| crystal | symmetry | case | method | result |
|---|---|---|---|---|
| BiTi2SbO6 | Cm | - | PET-OMat-S (machine-learned potential) | minimum optical phonon frequency ω_min at the Γ point (imaginary modes negative) 37.63 cm⁻¹ |
| InGa2As3 | Imm2 | +4.5% uniaxial strain along [001] | SevenNet-0 (machine-learned potential) | minimum optical phonon frequency ω_min at the Γ point (imaginary modes negative) 62.67 cm⁻¹ |
| ordered Ge0.25Si0.75O2 | Immm | +3% biaxial strain in the (010) plane, other dimensions held | PET-OMat-S (machine-learned potential) | minimum optical phonon frequency ω_min at the Γ point (imaginary modes negative) 86.42 cm⁻¹ |
| AgSn | P-6m2 | - | GGA-PBEsol | minimum optical phonon frequency ω_min at the Γ point (imaginary modes negative) 67.40 cm⁻¹ |
| ordered Cd0.5Hg0.5S | P3m1 | +2.4% biaxial strain in the (10-10) plane | r²SCAN | minimum optical phonon frequency ω_min at the Γ point (imaginary modes negative) 30.92 cm⁻¹ |
| rock salt lanthanum arsenide | - | -1% biaxial strain in the (001) plane | MACE-MPA-0 (machine-learned potential) | minimum optical phonon frequency ω_min at the Γ point (imaginary modes negative) 115.6 cm⁻¹ |
| tantalum disilicide (TaSi2) | I4/mmm | - | PET-MAD-S 1.6 (machine-learned potential) | minimum optical phonon frequency ω_min at the Γ point (imaginary modes negative) 258.4 cm⁻¹ |
| ScNbB4 | P6/mmm | - | WC | minimum optical phonon frequency ω_min at the Γ point (imaginary modes negative) 246.6 cm⁻¹ |
| Cu2O | Pn-3m | - | RPBE | minimum optical phonon frequency ω_min at the Γ point (imaginary modes negative) 78.08 cm⁻¹ |
| cristobalite-type boron arsenate | - | - | MACE-MPA-0 (machine-learned potential) | minimum optical phonon frequency ω_min at the Γ point (imaginary modes negative) 183.5 cm⁻¹ |
| 4H-germanium | P6_3/mmc | -4.5% biaxial strain in the (0001) plane | GGA-PBE | minimum optical phonon frequency ω_min at the Γ point (imaginary modes negative) 42.58 cm⁻¹ |
| anatase titanium dioxide | I4_1/amd | +3% biaxial strain in the (001) plane, other dimensions held | r²SCAN | minimum optical phonon frequency ω_min at the Γ point (imaginary modes negative) -61.54 cm⁻¹ |
| TiW | Pm-3m | -1.2% uniaxial strain along [111] | GGA-PBE | minimum optical phonon frequency ω_min at the Γ point (imaginary modes negative) 238.8 cm⁻¹ |
| SiGe | P3m1 | +1% biaxial strain in the (10-10) plane | GFN1-xTB (tight binding) | minimum optical phonon frequency ω_min at the Γ point (imaginary modes negative) 56.30 cm⁻¹ |
| Al2HfCN2 | I4/mmm | - | SevenNet-l3i5 (machine-learned potential) | minimum optical phonon frequency ω_min at the Γ point (imaginary modes negative) -190.5 cm⁻¹ |
| zirconium disulfide (ZrS2) | Fm-3m | - | GGA-PBEsol | minimum optical phonon frequency ω_min at the Γ point (imaginary modes negative) 156.1 cm⁻¹ |
| Sb2SSeTe | R3m | -2.25% biaxial strain in the (0001) plane, other dimensions held | PET-MAD-S 1.6+D3(BJ) (machine-learned potential) | minimum optical phonon frequency ω_min at the Γ point (imaginary modes negative) 46.00 cm⁻¹ |
| ordered Hf0.25Zr0.25Ti0.5O2 | Pmm2 | +3.6% uniaxial strain along [001], other dimensions held | GGA-PBEsol | minimum optical phonon frequency ω_min at the Γ point (imaginary modes negative) -168.5 cm⁻¹ |
| In3GaS4 | I-42m | - | MACE-MPA-0 (machine-learned potential) | minimum optical phonon frequency ω_min at the Γ point (imaginary modes negative) -25.69 cm⁻¹ |
| ordered Ta0.5Nb0.5N | P-6m2 | - | PET-MAD-S 1.6 (machine-learned potential) | minimum optical phonon frequency ω_min at the Γ point (imaginary modes negative) 172.3 cm⁻¹ |
| B2NP | P-6m2 | - | PBE+D3(BJ) | minimum optical phonon frequency ω_min at the Γ point (imaginary modes negative) -208.8 cm⁻¹ |
| ordered Mg0.25Cd0.5Zn0.25S | P3m1 | - | SevenNet-l3i5 (machine-learned potential) | minimum optical phonon frequency ω_min at the Γ point (imaginary modes negative) 35.51 cm⁻¹ |
| Ge3P4 | P6_3/m | - | PET-MAD-S 1.6 (machine-learned potential) | minimum optical phonon frequency ω_min at the Γ point (imaginary modes negative) -125.0 cm⁻¹ |
| CdCl2-type nickel chloride | - | -3% biaxial strain in the (0001) plane, other dimensions held | PBE+D3(BJ) | minimum optical phonon frequency ω_min at the Γ point (imaginary modes negative) 174.8 cm⁻¹ |
| diamond (carbon) | - | +3.6% biaxial strain in the (001) plane | GGA-PBE | minimum optical phonon frequency ω_min at the Γ point (imaginary modes negative) 1217 cm⁻¹ |
| Ir3Ag2Cu | P3m1 | - | PET-OMat-S (machine-learned potential) | minimum optical phonon frequency ω_min at the Γ point (imaginary modes negative) 18.50 cm⁻¹ |
| Ca2SbVO6 | P2_1/c | - | CHGNet 0.3.0 (machine-learned potential) | minimum optical phonon frequency ω_min at the Γ point (imaginary modes negative) 100.9 cm⁻¹ |
| PbFCl-type BaFI | - | -2.25% uniaxial strain along [110] | GGA-PBE | minimum optical phonon frequency ω_min at the Γ point (imaginary modes negative) 51.31 cm⁻¹; average high-frequency dielectric constant 3.503; zero-frequency electronic refractive index (directional average) 1.872 |
| Cu2ScGaO4 | P-3m1 | - | MACE-MPA-0 (machine-learned potential) | minimum optical phonon frequency ω_min at the Γ point (imaginary modes negative) 51.15 cm⁻¹ |
| GaAlAsSb | Pm | - | SevenNet-0 (machine-learned potential) | minimum optical phonon frequency ω_min at the Γ point (imaginary modes negative) 49.02 cm⁻¹ |
| Sc4InGaN6 | Pm | - | GGA-PBEsol | minimum optical phonon frequency ω_min at the Γ point (imaginary modes negative) 92.54 cm⁻¹ |
| Ga3Li | Pm-3m | -1.6% biaxial strain in the (111) plane | LDA | minimum optical phonon frequency ω_min at the Γ point (imaginary modes negative) 95.08 cm⁻¹ |